a single Ir adatom on Re(0001); transition-state theory on RPBE with r2SCAN+rVV10's prefactor (remark: the same calculation in r2SCAN+rVV10 missed its lab check on barriers); rate per path of hopping in the easiest direction (25 °C) 8.3 s⁻¹; rate per path of hopping in the easiest direction (100 °C) 1700 s⁻¹; rate per path of hopping in the easiest direction (250 °C) 750000 s⁻¹; rate per path of hopping in the easiest direction (400 °C) 2.2e+07 s⁻¹
hydroxylated rutile SnO<sub>2</sub>(110) with 4.7 terminal and 4.7 bridging OH per nm², O atom (in C2H3O2; bonded to C; accepting an H bond from O) of the adsorbed product of the step OH* + AcOH → OAc* + H2O, surface coverage 0.78 nm⁻²; r2SCAN on r2SCAN+rVV10 geometries (remark: the product may have lower forms); Bader charge of O (ground state) -1.22 e; Bader charge of O (with the core hole, counting its charge) -0.69 e; adsorbate's gain of Bader electrons with the core hole (which overstates the charge transfer) 0.19
the reaction Si2Cl6* → 2 SiCl3* on Si-terminated TaSi2(10-12) precovered with 7.9 Cl per nm², 1.53 nm² cell; optB88-vdW//rev-vdW-DF2 (remark: the same calculation in rev-vdW-DF2 missed its lab check on clean surfaces' barriers; the barrier may be too high, as the path starts above the reactants' lowest state; the surface itself rearranges; counts from the reactant's rearranged layer; the top may be too high, as its layer is in a higher form than the reactant's; may include a further rebuilding of the surface; DFT didn't follow the whole path); energy of the transition state relative to the gas-phase reactant 2.06 eV; energy of the transition state less that on the clean surface, both relative to the gas 2.07 eV
α-Al<sub>2</sub>O<sub>3</sub>(1-102) (initially bare) at a coverage of 4.1 HBr/nm², removal of one surface atom as AlBr3(g), in-plane supercell area: 1.22 nm2; RPBE//r2SCAN+rVV10 (remark: not checked against measurements; an upper bound); removal energy (at the easiest site found, with any ligands taken from the surface) 4.14 eV